[RPBE ΔSCF on r2SCAN+rVV10 geometries] O-precovered Ru(0001) (0.25 ML, hcp sites, 2×2), O atom (in C12H9Co2O6; bonded to C; O-C 1.18 Å) of reacted dicobalt hexacarbonyl tert-butylacetylene (split into C12H9Co2O6 (on O and Ru) and H (on Ru)), θ = 0.57 nm⁻² (remark: not checked against measurements; other products may be lower): ΔE_B(O 1s) + Φ(adsorbate-free surface), relative to gaseous Co2(CO)6(HC≡CtBu), O bonded to C = -3.24 eV
[PBEsol ΔSCF on HSE06 geometries] Al2O3 on the In-terminated (001) face of InP, O atom (bonded to 1 P at 1.70 Å and 2 Al at 1.93 to 1.94 Å; bonded to the added P; 0.9 Å into the amorphous Al2O3 from the interface) at P on In's site (charge 0; 0.4 Å into the InP from the interface) in a stack (remark: atoms' shifts narrowly missed their lab check; one small model of the interface; this charge may be bound only by the small cell): O 1s binding energy shift relative to the average inside the defect-free amorphous Al2O3 = 0.58 eV, initial-state component of the O 1s binding-energy shift, referenced to the average peak position inside the pristine a-Al2O3 = 1.40 eV, O 1s final-state shift, referenced to the mean peak position in the interior of the pristine amorphous Al2O3 = -0.82 eV
[r2SCAN ΔSCF] a-Ga2O3, O atom (neighbours Ga at 1.92 Å (which has 4 O), Ga at 2.00 Å (4 O), Ga at 2.01 Å (5 O), Ga at 2.34 Å (5 O); 2.07 Å from the defect) at an O vacancy (charge +2; the missing O was bonded to 3 Ga; nearest metals Ga at 1.7 Å, Ga at 2.1 Å, Ga at 2.8 Å, Ga at 3.1 Å and Ga at 3.6 Å) (remark: not checked against measurements; a learned potential made the glass; includes a lasting rearrangement of the glass; without the cell's charged background, about 0.2 eV higher per unit of positive charge): O 1s chemical shift in binding energy, referenced to the average of all O sites in the defect-free film = 0.93 eV
[r2SCAN ΔSCF] amorphous In-Zn oxide (In:Zn = 1:3), O atom (neighbours Zn at 1.89 Å (which has 3 O), Zn at 1.91 Å (4 O), Zn at 1.92 Å (4 O); 2.89 Å from the defect) at an O vacancy holding one H (charge -1; as H on metal; the missing O was bonded to 1 In and 3 Zn; nearest metals Zn at 1.5 Å, Zn at 1.9 Å, In at 2.2 Å, Zn at 2.7 Å and Zn at 2.9 Å) (remark: not checked against measurements; a learned potential made the glass; it may ionize in a larger cell; metals trap two of the electrons, and in HSE06 such forms are almost never as stable as charge +1; without the cell's charged background, about 0.2 eV higher per unit of positive charge): O 1s chemical shift in binding energy, referenced to the average of all O sites in the defect-free film = -0.11 eV
[HSE06 ΔSCF on r2SCAN geometries] amorphous In-Ga-Zn-O (In:Ga:Zn = 1:4:1), O atom (neighbours Ga at 1.79 Å (which has 3 O), Zn at 1.92 Å (4 O), In at 2.22 Å (6 O); 2.28 Å from the defect) at an O vacancy holding one H (charge +1; as H on metal; the missing O was bonded to 1 In, 1 Ga and 1 Zn; nearest metals Ga at 1.9 Å, In at 2.1 Å, Zn at 2.2 Å, Ga at 3.5 Å and Zn at 3.6 Å) (remark: not checked against measurements; a learned potential made the glass; without the cell's charged background, about 0.2 eV higher per unit of positive charge): O 1s chemical shift in binding energy, referenced to the average of all O sites in the defect-free film = -0.54 eV
[LAK ΔSCF on r2SCAN geometries] amorphous indium-zinc oxide (2:1 In:Zn), O atom (neighbours In at 2.08 Å (which has 6 O), In at 2.10 Å (5 O), In at 2.23 Å (3 O); 2.43 Å from the defect) at an O vacancy with one H 3.1 Å away (charge -1; as H on metal; the missing O was bonded to 3 In; the metals nearest to the vacant site are In at 1.5 Å, In at 2.1 Å, In at 2.4 Å, Zn at 2.4 Å and In at 3.6 Å) (remark: not checked against measurements; a learned potential made the glass; it may ionize in a larger cell; metals trap two of the electrons, and in HSE06 such forms are almost never as stable as charge +1; includes a lasting rearrangement of the glass; without the cell's charged background, about 0.2 eV higher per unit of positive charge): O 1s chemical shift in binding energy, referenced to the average of all O sites in the defect-free film = -0.68 eV
[HSE06 ΔSCF on r2SCAN geometries] amorphous Ga-Zn oxide (Ga:Zn = 1:2), O atom (neighbours Zn at 1.93 Å (which has 3 O), Zn at 1.95 Å (4 O), Zn at 1.98 Å (5 O), Zn at 2.01 Å (4 O); 2.67 Å from the defect) at an O vacancy holding one H (charge -1; as H on metal; the missing O was bonded to 1 Ga and 3 Zn; nearest metals Zn at 1.8 Å, Zn at 1.9 Å, Ga at 2.3 Å, Zn at 2.4 Å and Zn at 3.3 Å) (remark: not checked against measurements; a learned potential made the glass; metals trap two of the electrons, and in HSE06 such forms are almost never as stable as charge +1; includes a lasting rearrangement of the glass; without the cell's charged background, about 0.2 eV higher per unit of positive charge): O 1s chemical shift in binding energy, referenced to the average of all O sites in the defect-free film = -0.57 eV
[PBEsol ΔSCF on r2SCAN+rVV10 geometries] Si(100)-(2×1), with one H on each dimer atom, O atom (bonded to Mo, and to Si of the surface) of intact adsorbed MoOCl4, coverage 0.85 per nm² (remark: not checked against measurements; partly dissociated, with a bond stretched by over 18%; at best metastable, as a reacted form is lower; a bond of the surface opens): O 1s binding energy shift relative to O bonded to Mo in gas-phase MoOCl4 = -3.35 eV
[r2SCAN ΔSCF on HSE06 geometries] amorphous InGaZnO4 with an amorphous HfO2 overlayer, O atom (bonded to 3 Zn at 1.92 to 2.09 Å and 1 In at 2.10 Å; 2.9 Å from the defect's centre; 0.2 Å into the amorphous InGaZnO4 from the interface) at an O vacancy with added F (charge +1; 0.9 Å into the amorphous InGaZnO4 from the interface) in a stack (remark: atoms' shifts narrowly missed their lab check; one small model of the interface; includes a wider rearrangement of the stack): change in the same atom's O 1s binding energy on introducing the defect = 0.73 eV
[r2SCAN ΔSCF on HSE06 geometries] Al2O3 on a 4H-SiC(0001) substrate, O atom (bonded to 3 Al at 1.76 to 1.89 Å; 3.9 Å from the defect's centre; 4.3 Å into the amorphous Al2O3 from the interface at the C face (000-1) of 4H-SiC) at an O vacancy (charge 0; 2.1 Å into the amorphous Al2O3 from the interface at the C face (000-1) of 4H-SiC) in a stack (remark: atoms' shifts narrowly missed their lab check; one small model of the interface): O 1s binding energy shift relative to the average inside the defect-free amorphous Al2O3 = -0.71 eV
[HSE06 ΔSCF on r2SCAN+rVV10 geometries] low-cristobalite SiO2 (101) facet terminated by single silanols at 4.9/nm², O atom (in C3H8O2V; bonded to C and V; accepting an H bond from O) of the adsorbed product of the step O-VO(OiPr)2* → O-VHO(OiPr)* + Me2C=O (earlier: VO(OiPr)3 binds at O-H and loses OiPr as iPrOH), θ = 0.61 nm⁻² (remark: not checked against measurements; the product may have lower forms): core-level O 1s binding-energy shift (relative to O bonded to C and V in gaseous VO(OiPr)3) = 0.86 eV
[PBEsol ΔSCF on r2SCAN geometries] Mo(110)/a-Al2O3/Mo(110) (+6.2 O/nm²), added O atom (bonded to 1 Al at 1.86 Å and 3 Mo at 2.08 to 2.19 Å; 1.1 Å outside the electrode's outer plane) at interstitial O (1.1 Å outside the electrode's outer plane) in a stack (remark: atoms' shifts narrowly missed their lab check; one small model of the interface; the stack has a lower, rebuilt form; the shift's zero is unsure by a few tenths of an eV): shift in the oxygen 1s core-electron binding energy from its mean between 3 and 5.5 Å from the metal in defect-free amorphous Al2O3 = -1.00 eV, initial-state part of the O 1s XPS chemical shift, measured from the mean line position 3–5.5 Å away from the metal in amorphous Al2O3 with the defect absent = 0.57 eV, total minus initial-state O 1s binding-energy shift, both referenced to the average 3–5.5 Å from the metal in amorphous Al2O3 without the defect = -1.57 eV
[LAK ΔSCF on r2SCAN geometries] amorphous In-Ga-Zn-O (In:Ga:Zn = 2:1:2), hydroxyl's O at interstitial H (charge +1) (remark: a learned potential made the glass; without the cell's charged background, about 0.2 eV higher per unit of positive charge; some sites aren't minima in HSE06; some sites include a lasting rearrangement of the glass): O 1s core-level shift (CLS) averaged over 28 sites and referenced to the mean O binding energy in the defect-free film = 1.57 eV, O 1s BE shift vs. the defect-free film's O mean (lowest of 28 sites) = 0.90 eV, E_b(O 1s, highest of 28 sites) − E_b(O 1s, defect-free film mean) = 2.59 eV, avg. ΔBE(O 1s) (4 sites bonded to 2 In, vs. mean O BE of the defect-free film) = 1.25 eV, mean O 1s binding-energy shift of the 3 sites coordinated by 2 In and 1 Ga, referenced to the mean for O in the defect-free film = 1.42 eV, mean O 1s binding-energy shift of the 6 sites coordinated by 2 In and 1 Zn, referenced to the mean for O in the defect-free film = 1.43 eV
[r2SCAN ΔSCF on r2SCAN+rVV10 geometries] β-Si3N4(0001) termination carrying 6.0 NH2 + 6.0 NH per nm², O atom (in a molecule with no bond to the surface; bonded to H and C; accepting an H bond from N, donating an H bond to N) of intact adsorbed tBuCOOH, θ = 0.67 nm⁻² (remark: not checked against measurements): core-level O 1s binding-energy shift (relative to O bonded to H and C in gaseous tBuCOOH) = -3.20 eV, initial-state part of the O 1s shift (relative to O bonded to H and C in gaseous tBuCOOH) = -1.62 eV, final-state (screening) part of the O 1s shift (relative to O bonded to H and C in gaseous tBuCOOH) = -1.58 eV
[r2SCAN ΔSCF on r2SCAN+rVV10 geometries] clean (-111)-oriented monoclinic HfO2 surface, O atom (in C12H10Co2O6; bonded to C; one of 3 alike) of reacted dicobalt hexacarbonyl tert-butylacetylene (rearranged), θ = 0.76 nm⁻² (remark: not checked against measurements; other products may be lower; less sure, as electrons probably drifted into a level that the hole pulls down): core-level O 1s binding-energy shift (relative to O bonded to C in gaseous CCTBA) = -0.11 eV, final-state (screening) part of the O 1s shift (relative to O bonded to C in gaseous CCTBA) = -1.00 eV
[LAK ΔSCF on r2SCAN geometries] amorphous indium-gallium oxide (2:1 In:Ga), O atom (neighbours In at 2.05 Å (which has 4 O), Ga at 2.16 Å (5 O), In at 2.19 Å (5 O), In at 2.53 Å (6 O)), defect-free, melt-quenched sample 6 (remark: not checked against measurements; a learned potential made the glass): O 1s chemical shift in binding energy, referenced to the average of all O sites in the defect-free film = 0.08 eV
[HSE06 ΔSCF] amorphous SiO2 with an amorphous Al2O3 overlayer, O atom (bonded to 3 Al at 1.74 to 1.85 Å; 4.5 Å from the defect's centre; 5.3 Å into the amorphous Al2O3 from the interface) at an O vacancy (charge 0; 3.7 Å into the amorphous Al2O3 from the interface) in a stack (remark: atoms' shifts narrowly missed their lab check; one small model of the interface): change in the same atom's O 1s binding energy on introducing the defect = -0.02 eV
[PBEsol ΔSCF on r2SCAN+rVV10 geometries] bare Pt(111), O atom (bonded to C; O-C 1.17 Å; one of 3 alike) of intact adsorbed Mo(CO)6, coverage 0.94 per nm² (remark: not checked against measurements; at best metastable, as a reacted form is lower): core-level shift (CLS) of O 1s, after addition of the surface's pre-adsorption work function, with respect to O bound to C in the free hexacarbonylmolybdenum(0) molecule = -2.59 eV
[HSE06 ΔSCF] monoclinic HfO2(001)/amorphous SiO2 stack, O atom (bonded to 1 H at 0.96 Å, 1 Si at 1.67 Å and 1 Hf at 2.43 Å; bonded to the added H; 1.0 Å into the amorphous SiO2 from the interface) at interstitial H (charge +1; 1.3 Å into the amorphous SiO2 from the interface) in a stack (remark: atoms' shifts narrowly missed their lab check; one small model of the interface; includes this model's interface dipole): shift in the oxygen 1s binding energy from its average in the interior of the monoclinic HfO2 in the structure without the defect = 3.51 eV
[PBEsol ΔSCF on HSE06 geometries] amorphous InGa3Zn2O8 with an amorphous Al2O3 overlayer, O atom (bonded to 3 Al at 1.77 to 1.85 Å; 3.2 Å from the defect's centre; 3.5 Å into the amorphous Al2O3 from the interface) at an O vacancy (charge +2; 1.2 Å into the amorphous Al2O3 from the interface) in a stack (remark: atoms' shifts narrowly missed their lab check; one small model of the interface; includes a wider rearrangement of the stack; atoms move off their sites): change in the same atom's O 1s binding energy on introducing the defect = 1.01 eV, initial-state component of the O 1s CLS vs. the same atom in the defect-free cell = 0.95 eV, final-state (screening) contribution to the O 1s binding energy shift relative to the same atom in the defect-free structure = 0.06 eV
[LAK ΔSCF on r2SCAN geometries] amorphous Al2O3 capacitor with TiN(001) electrodes and 5.2 excess O atoms per nm², O atom (bonded to 3 Al at 1.87 to 1.93 Å and 1 Ti at 2.20 Å; bonded to the added Al; 2.1 Å into the amorphous Al2O3 from the electrode's outer plane) at Al on N's site (2.1 Å into the amorphous Al2O3 from the electrode's outer plane) in a stack (remark: atoms' shifts narrowly missed their lab check; one small model of the interface; the stack has a lower, rebuilt form; includes a wider rearrangement of the stack; atoms move off their sites): change in the same atom's O 1s binding energy on introducing the defect = 2.49 eV
[r2SCAN ΔSCF] amorphous In-Ga-Zn oxide (In:Ga:Zn = 2:3:1), O atom (neighbours Ga at 1.83 Å (which has 4 O), Zn at 1.96 Å (4 O), In at 2.13 Å (6 O); 2.18 Å from the defect) at an O vacancy holding one H (charge +1; as H on metal; the missing O was bonded to 1 In, 2 Ga and 1 Zn; nearest metals Ga at 2.0 Å, Zn at 2.1 Å, In at 2.3 Å, Ga at 2.4 Å and Ga at 3.4 Å) (remark: not checked against measurements; a learned potential made the glass; includes a lasting rearrangement of the glass; without the cell's charged background, about 0.2 eV higher per unit of positive charge): O 1s chemical shift in binding energy, referenced to the average of all O sites in the defect-free film = -0.30 eV
[HSE06 ΔSCF on r2SCAN geometries] amorphous Ga-Zn oxide (Ga:Zn = 2:1), O atom (neighbours Ga at 1.85 Å (which has 4 O), Ga at 1.92 Å (4 O), Zn at 1.95 Å (3 O); 1.98 Å from the defect) at an O vacancy (charge +2; the missing O was bonded to 2 Ga and 1 Zn; nearest metals Ga at 2.3 Å, Zn at 2.3 Å, Ga at 2.4 Å, Ga at 3.1 Å and Ga at 3.4 Å) (remark: not checked against measurements; a learned potential made the glass; without the cell's charged background, about 0.2 eV higher per unit of positive charge): O 1s chemical shift in binding energy, referenced to the average of all O sites in the defect-free film = 0.47 eV
[r2SCAN ΔSCF on HSE06 geometries] amorphous Al2O3 on amorphous InGaZnO4, O atom (bonded to 1 Al at 1.76 Å and 2 In at 2.05 to 2.16 Å; 4.2 Å from the defect's centre; 2.0 Å into the amorphous InGaZnO4 from the interface) at an O vacancy with added 2 Cl (charge 0; 0.9 Å into the amorphous InGaZnO4 from the interface) in a stack (remark: atoms' shifts narrowly missed their lab check; one small model of the interface; includes a wider rearrangement of the stack): O 1s binding energy shift relative to the average inside the defect-free amorphous InGaZnO4 = -0.61 eV
[r2SCAN ΔSCF] hexagonal lanthanum(III) oxide, F–N complex (F_O–N_O), charge 0, on the O site with 6 La at 2.73 Å and the O site with 4 La at 2.37 to 2.45 Å, atom: O with 4 La at 2.31 to 2.46 Å, 4.9 Å from the defect (remark: such values missed their lab check): ΔE_B(O 1s) relative to the same site in the perfect lattice = 0.12 eV, O 1s core-level binding energy shift relative to the average over O sites in the perfect crystal = 0.25 eV, initial-state O 1s binding-energy shift with respect to the corresponding site in the pristine crystal = 0.09 eV, core-hole screening component of the oxygen 1s XPS chemical shift vs. the same crystallographic site in the defect-free crystal = 0.03 eV
[LAK ΔSCF on r2SCAN geometries] amorphous In2O3, O atom (of a hydroxyl; neighbours In at 2.32 Å (which has 6 O), In at 2.32 Å (5 O), In at 2.38 Å (5 O); H at 0.977 Å; 0.98 Å from the defect) at an O vacancy holding two H (charge +2; as one H on metal and a hydroxyl; the missing O was bonded to 4 In; nearest metals In at 2.1 Å, In at 2.1 Å, In at 2.4 Å, In at 2.6 Å and In at 3.5 Å) (remark: a learned potential made the glass; without the cell's charged background, about 0.2 eV higher per unit of positive charge): O 1s chemical shift in binding energy, referenced to the average of all O sites in the defect-free film = 2.46 eV
[r2SCAN ΔSCF] amorphous In-Ga oxide (In:Ga = 1:1), O atom (neighbours Ga at 1.94 Å (which has 3 O), In at 2.13 Å (5 O), In at 2.17 Å (6 O); 2.64 Å from the defect) at an O vacancy holding one H (charge -1; as H on metal; the missing O was bonded to 2 In and 2 Ga; nearest metals Ga at 1.9 Å, In at 2.1 Å, In at 2.2 Å, Ga at 2.3 Å and Ga at 3.6 Å) (remark: not checked against measurements; a learned potential made the glass; metals trap two of the electrons, and in HSE06 such forms are almost never as stable as charge +1; without the cell's charged background, about 0.2 eV higher per unit of positive charge): O 1s chemical shift in binding energy, referenced to the average of all O sites in the defect-free film = -1.13 eV
[HSE06 ΔSCF on r2SCAN geometries] amorphous In-Ga-Zn oxide (In:Ga:Zn = 1:1:2), O atom (neighbours Zn at 1.92 Å (which has 4 O), In at 2.16 Å (5 O), Zn at 2.29 Å (5 O), In at 2.30 Å (6 O); 3.09 Å from the defect) at an O vacancy holding one H (charge +1; as H on metal; the missing O was bonded to 1 In, 1 Ga and 2 Zn; nearest metals Ga at 1.8 Å, Zn at 2.2 Å, In at 2.5 Å, Zn at 2.9 Å and Ga at 3.2 Å) (remark: not checked against measurements; a learned potential made the glass; without the cell's charged background, about 0.2 eV higher per unit of positive charge): O 1s chemical shift in binding energy, referenced to the average of all O sites in the defect-free film = -0.50 eV
[HSE06 ΔSCF] amorphous Al2O3 on β-Ga2O3(-201), O atom (bonded to 3 Ga at 1.86 to 2.05 Å; 2.1 Å from the defect's centre; 1.6 Å into the β-Ga2O3 from the interface) at an O vacancy (charge +2; 3.1 Å into the β-Ga2O3 from the interface) in a stack (remark: atoms' shifts narrowly missed their lab check; one small model of the interface; the glass has partly ordered): change in the same atom's O 1s binding energy on introducing the defect = 0.94 eV
[HSE06 ΔSCF] amorphous HfO2 on amorphous InGa3Zn2O8, O atom (bonded to 1 H at 0.97 Å and 2 Hf at 2.15 to 2.18 Å; bonded to the added H; 0.1 Å into the amorphous InGa3Zn2O8 from the interface) at an O vacancy with added 2 H (charge +4; 1.0 Å into the amorphous HfO2 from the interface) in a stack (remark: atoms' shifts narrowly missed their lab check; one small model of the interface; includes a wider rearrangement of the stack; the passivant doesn't stay bonded at the defect): O 1s binding energy shift relative to the average inside the defect-free amorphous InGa3Zn2O8 = 1.64 eV
[HSE06 ΔSCF] HfO2 on SiO2/Si(001), O atom (bonded to 4 Hf at 2.06 to 2.56 Å; 1.1 Å from the defect's centre; 1.9 Å into the amorphous HfO2 from the SiO2/HfO2 interface nearest the channel's upper face) at an O vacancy (charge +2; 1.6 Å into the amorphous HfO2 from the SiO2/HfO2 interface nearest the channel's upper face) in a stack (remark: atoms' shifts narrowly missed their lab check; one small model of the interface; includes a wider rearrangement of the stack; atoms move off their sites; the defect has rebonded away from its first site; a final state kept from drawing electrons into an empty level; includes this model's interface dipole): O 1s CLS vs. the average BE in the interior of the defect-free a-SiO2 layer atop the channel = -0.94 eV
[HSE06 ΔSCF on r2SCAN geometries] amorphous gallium-zinc oxide (5:1 Ga:Zn), O atom (neighbours Ga at 1.84 Å (which has 4 O), Ga at 1.98 Å (4 O), Ga at 2.12 Å (5 O), Ga at 2.25 Å (5 O); 2.4 Å from the defect) at an O vacancy holding two H (charge 0; as two H on metals; the missing O was bonded to 3 Ga; nearest metals Ga at 1.7 Å, Ga at 1.9 Å, Ga at 2.1 Å, Zn at 2.9 Å and Ga at 3.0 Å) (remark: not checked against measurements; a learned potential made the glass): O 1s chemical shift in binding energy, referenced to the average of all O sites in the defect-free film = -0.64 eV